Computed values

## MnFeCo3Ni3 (P-4m2), +3.6% biaxial strain in the (001) plane
LDA results
magnetization M: 1.37 μB/atom

## LaAu3SiAl (P2/m)
optB88-vdW results
V/N: 20.2 Å³/atom

## lutetium niobate (LuNbO$_{4}$) (No. 13), +0.75% biaxial strain in the (001) plane
r2SCAN results
distance from O to its farthest first-shell neighbor: 1.965 angstrom
lattice strain perpendicular to the (001) planes: -0.551 %

## TiVO4 (I-4m2), started as I-4m2
r2SCAN results
remark: doubtful: it includes the strain energy of another functional's geometry
formation energy: -2.92 eV atom⁻¹

## Cu$_{2}$InAlO$_{4}$ (copper indium aluminum oxide) (No. 166), +3% uniaxial strain along [0001], other dimensions held
PBEsol results
strain energy per atom: 13.05 meV atom⁻¹

## Mg$_{2}$CdO$_{3}$ (magnesium cadmium oxide) (No. 71), +3% biaxial strain in the (001) plane
PBEsol results
lattice parameter along the a axis: 3.178 angstrom
lattice parameter b: 4.581 angstrom
cell parameter along the c axis: 9.214 angstrom
density ρ: 5.175 g/cm³
avg. NN distance r$_{NN}$: 2.145 angstrom
minimum first-shell distance around Cd: 2.290 angstrom

## ScCu2InO4 (C2/m), +1.5% uniaxial strain along [001], other dimensions held
PBEsol results
CBM effective mass: 0.51 m0

## Bi$_{2}$Sb$_{2}$STe$_{5}$, two-dimensional crystal
HSE06@PBE results
remark: doubtful
ionization potential: 5.63 eV

## Ga5Sb4As (R3m)
PET-OMat-S (machine-learned potential) results
elastic constant C$_{44}$: 26.06 GPa
VRH Poisson's ratio: 0.237
estimated Vickers hardness (empirical correlation): 4.461 GPa
longitudinal wave velocity of the polycrystalline aggregate: 4.039 km/s
polycrystalline transverse sound velocity: 2.371 km/s
elastic-constant Debye temperature T$_{D}$: 255.4 K

## ordered WS$_{1.25}$Se$_{0.75}$ (No. 8), Cm order with 40% unlike pairs
PBE+D3(BJ) results
formation energy: -0.80 eV atom⁻¹

## Al1 Ce2 O6 Ti1 (P4/mmm)
SevenNet-l3i5 (machine-learned potential) results
bulk modulus B$_{0}$: 184 GPa

## HfSSe, two-dimensional crystal
LDA results
calculated E$_{gap}$: 0.54 eV